[PBEsol ΔSCF on r2SCAN+rVV10 geometries] Cu(111) (clean surface), surface Cu atom (bonded to 9 Cu, and to O of the adsorbate; 0.2 Å above the adsorbate-free surface's top heavy atom) beside the adsorbed product of the step AlMe2(OiPr) → AlMe(OiPr)* + Me*, surface coverage 1.14 nm⁻² (remark: its lab check passed, but had no case like this; the product may have lower forms): core-level Cu 2p3/2 binding energy (from the Fermi level, calibrated to one measured line) = 932.41 eV, core-level Cu 2p3/2 binding-energy shift (relative to the substrate's own line) = -0.40 eV